crystal & space group & method & shear modulus [GPa] & Young's modulus [GPa] \\
\hline
CaSnTeO6 & P312 & r2SCAN+rVV10 & 57 & 145 \\